DFT results

Task: estimate the SevenNet-l3i5 (machine-learned potential) result for HfZr6TiN8 [P2/m].
Answer: lowest optical phonon at the zone centre (negative if imaginary) 98.08 cm⁻¹

Task: estimate the SevenNet-l3i5+D3(BJ) (machine-learned potential) result for trigonal Ga3InTe4 [P3m1].
Answer: lowest optical phonon at the zone centre (negative if imaginary) 18.04 cm⁻¹

Q: What does DFT (LDA) give for RuAl2 [I4/mmm] (at 10 GPa)?
A: The lowest optical phonon at the zone centre (negative if imaginary) is 284.3 cm⁻¹.

Q: What does DFT-PBE give for cubic Na3P [Fm-3m]?
A: The lowest optical phonon at the zone centre (negative if imaginary) is 104.7 cm⁻¹.

Task: estimate the PET-MAD-S 1.6 (machine-learned potential) result for monoclinic Ge4Sn3Te7 [C2/m].
Answer: lowest optical phonon at the zone centre (negative if imaginary) -70.51 cm⁻¹

Task: estimate the DFT-PBE result for rutile SnO2 [P42/mnm] (-0.75% uniaxial strain along [100]).
Answer: lowest optical phonon at the zone centre (negative if imaginary) 114.1 cm⁻¹

Q: What does RPBE give for La2Rh2Li [P4/mbm]?
A: The lowest optical phonon at the zone centre (negative if imaginary) is 32.61 cm⁻¹.

Q: What does DFT-PBE give for monoclinic N2OZr2 [P21/m] (-3% (001) biaxial strain)?
A: The lowest optical phonon at the zone centre (negative if imaginary) is -125.5 cm⁻¹.